Ba2TiSnO6 (space group #123)
functional: rigid-ion Morse (force field)
atomic volume: 13.4 A^3/atom